Hf3Ti2Se8Te2 in #8, isolated sheet, 1-layer slab by r2SCAN (remark: doubtful: it includes the strain energy of another functional's geometry) → formation energy -1.3 eV/atom
SrRhBi in #11 by r2SCAN → volume 30 Å³/atom
ZrRuIrAl in F-43m by r2SCAN → lattice constant a 6.284 Å
RuIr3 in #123 by r2SCAN → lattice constant a 2.705 Å, lattice constant c 7.665 Å
Pd16Se7 in #217, Mn_Pd (6-fold site), substitution level 1/32 by HSE06 → net spin moment of the cell 3.727 μB, largest spin moment on one atom 4.514 μB
hexagonal Ti3Sn, Li_Sn, substitution level 1/6 by r2SCAN+D3(BJ)+SOC → density of states within about 0.4 eV of the Fermi level 1.020 states/eV per atom
Co7Ni in #225 by r2SCAN → density of states within about 0.4 eV of the Fermi level 0.866 states/eV per atom, spin polarisation near the Fermi level -72.19 %, largest spin moment on one atom 1.945 μB
In5Te6 in #12, neutral V_Te (site 2 of 2), 33 atoms per supercell by HSE06 → density of states within about 0.4 eV of the Fermi level 0.248 states/eV per atom